Calculated properties

Within PET-OMat-S (machine-learned potential), Al$_6$Fe$_5$ in #71 (biaxial ε$_∥$ = -1%, (010) plane) is found to have a volume per atom of 12.8 Å³/atom.
Within DFT-LDA, Co$_8$W$_2$NbTa in #156 (remark: doubtful: it includes the strain energy of another functional's geometry) is found to have a heat of formation of -0.17 eV per atom.
Within DFT (PBEsol), eta-Sn$_4$Au in #68 is found to have a heat of formation of -0.13 eV per atom. In experiments on Sn4Au (η, Aea2), the formation enthalpy is -38.7 kJ/mol, or -0.0802 eV/atom (273 K).
Within EAM (force field), Ni3Ag in Pm-3m is found to have a lowest zone-centre optic mode frequency (negative when imaginary) of 127.0 cm^-1.
VIr4Co3 in I4/mmm was studied in DFT (r2SCAN) (remark: doubtful), where its bulk modulus B equals 211 GPa.
Within DFT (r2SCAN), ScYC$_3$N$_6$ in #8 is found to have an a of 13.93 Å, a lattice parameter b of 3.661 Å, a lattice parameter c of 5.146 Å, a calculated density of 3.229 g/cm^3, a nearest-neighbor distance averaged over all atoms of 1.412 Å and an interaxial angle β in the conventional cell of 95.61 degrees.
Within MACE-MPA-0 (machine-learned potential), Zn3STe2 in C222 (remark: without LO-TO splitting) is found to have a highest optical phonon frequency at Γ of 228 cm^-1.
Within B1WC, BaSrLaBiO6 in Cm (on the lattice of BaSrLaTaO6) is found to have a calculated E$_g$ (direct) of 4.005 eV and a median optical transition energy of 9.536 eV.
ZrHf$_2$Pb$_2$O$_8$ in #12 was studied in MACE-MPA-0 (machine-learned potential), where its volume per atom equals 16.1 Å³/atom.
PbMgLa2O5 in Immm (on the lattice of BaMgLa2O5) was studied in TASK, where its electron effective mass equals 0.55 mₑ.
Within SevenNet-0 (machine-learned potential), Au$_8$Fe in #139 is found to have a volume per atom of 17.6 Å³/atom.
Within rVV10, Pt$_2$Se$_3$ in #166 is found to have an elastic stiffness constant C$_{33}$ of 78.30 GPa, an elastic stiffness constant C$_{44}$ of 33.67 GPa and a ν$_H$ of 0.328.